Computed values

When the recoil ejection of N from the surface of initially clean TiN(100) with 8.4 O atoms added per nm² (N atom 2.26 Å below the topmost atom, with 3 N-Ti bonds to the surface, 10.14 eV recoil along the outward surface normal, 0.71 nm² cell, 0 K, single trajectory) is calculated with r2SCAN molecular dynamics, the rise of the N (at 4.65 fs) is 0.54 Å, the rise of the N (at 9.81 fs) is 1.07 Å, the rise of the N (at 14.86 fs) is 1.50 Å, the rise of the N (at 23.07 fs) is 2.05 Å, the rise of the N (at 32.5 fs) is 2.50 Å and the rise of the N (at 52.29 fs) is 3.03 Å.
We ran r2SCAN molecular dynamics on the recoil ejection of N from the surface of initially bare Cu(110), then modified (added N: 2.8 per nm²) (kick along the outward normal to the N atom, which has 4 N-Cu bonds to the surface and lies 0.02 Å below the highest atom, 0.72 nm² cell at 0 K, one trajectory after a recoil of 5.247 eV) and found that its rise of the N (at 110.26 fs) is 3.52 Å.
When the recoil ejection of N from the surface of initially bare cubic TaN(100), then modified (added O: 5.2 per nm²) (N atom 0.81 Å below the topmost atom, with 3 N-Ta bonds to the surface, 10.39 eV recoil along the outward surface normal, 0.77 nm² cell, 0 K, single trajectory) is calculated with r2SCAN molecular dynamics, the rise of the N (at 4.62 fs) is 0.54 Å, the rise of the N (at 9.91 fs) is 1.07 Å, the rise of the N (at 15.34 fs) is 1.50 Å, the rise of the N (at 23.05 fs) is 2.01 Å, the rise of the N (at 33.39 fs) is 2.57 Å and the rise of the N (at 43.34 fs) is 3.00 Å.